Within HISS, interstitial H (H_i) in α-quartz SiO2 (P3221) (μ_tot(q = +1) = 0 μB, μ_tot(q = 0) = 1 μB) (remark: one charge is never the lowest (negative U); such values missed their lab check) is found to have a vertical photoionization energy for electron emission from charge state 0 of 8.49 eV and a vertical emission energy for radiative capture of a hole by the defect in charge state 0 of 0.49 eV.

Within r2SCAN meta-GGA, a vacancy of In in bixbyite In2O3 (Ia-3) (on the In site with 6 O neighbours at a mean 2.19 Å, net spin 3 μB at charge +2 and 2 μB at charge +1) (remark: the same atoms are lower as another defect; the spin is unsure; one charge would lose its carrier to a band; the host also self-traps holes; such energies were too low in their lab check) is found to have a vertical photoionisation energy for hole release from charge state +2 of 0.37 eV.

Within DD-r2SCAN, Ga on Al's site in alpha-Al2O3 (R-3c) (net spin 1 μB at charge -1 and 0 μB at charge -2) (remark: one charge is never the lowest (negative U); such values missed their lab check) is found to have a vertical photoionization energy for electron emission from charge state -2 of 3.53 eV and a vertical emission energy for radiative capture of a hole by the defect in charge state -2 of 6.62 eV.

A Se-for-O substitution (SeO) in monoclinic HfO2 (P21/c) (3-coordinate O site, mean O–Hf bond length 2.08 Å, spin-only moments 1 μB (charge +3) and 0 μB (charge +2)) was studied in r2SCAN meta-GGA (remark: it has rearranged away from the named sites; one charge is never the lowest (negative U); the host also self-traps holes; such energies were too low in their lab check), where its vertical photoionisation energy for hole release from charge state +3 equals 1.55 eV.

Within r2SCAN meta-GGA, a F-for-N substitution (FN) in wurtzite GaN (μ_tot(q = +1) = 1 μB, μ_tot(q = 0) = 0 μB) (remark: one charge is never the lowest (negative U); such energies were too low in their lab check) is found to have a vertical photoionization energy for electron emission from charge state 0 of 1.63 eV and a vertical emission energy for radiative capture of a hole by the defect in charge state 0 of 0.73 eV.

Nb on Si's site in β-Si3N4 (P63/m) (net spin 2 μB at charge -1 and 1 μB at charge -2) was studied in HISS (remark: such values missed their lab check), where its vertical photoionization energy for electron emission from charge state -2 equals 1.97 eV and its vertical emission energy for radiative capture of a hole by the defect in charge state -2 equals 4.66 eV.

A F-for-C substitution (FC) in 4H-SiC (P63mc) (at a hexagonal (h) C lattice site, total spin moment 1 μB in the 0 charge state and 0 μB in the -1 charge state, a metastable rather than ground state in the 0 charge state) was studied in DD-r2SCAN (remark: such values missed their lab check), where its vertical photoionization energy for electron emission from charge state -1 equals 0.95 eV and its vertical emission energy for radiative capture of a hole by the defect in charge state -1 equals 2.55 eV.

Within DD-r2SCAN, the O vacancy adjacent to the Zn vacancy (VO–VZn) in indium gallium zinc oxide (InGaZnO4) (P2/m) (ordered cation arrangement, at the O site with 2 Ga and 2 Zn nearest neighbours, mean distance 1.99 Å, net magnetization 0 μB in charge state +2 and 1 μB in charge state +1, metastable structure in charge state +1) (remark: one charge is never the lowest (negative U); such values missed their lab check) is found to have a vertical photoionization energy for electron emission from charge state +1 of 2.06 eV and a vertical emission energy for radiative capture of a hole by the defect in charge state +1 of 2.03 eV.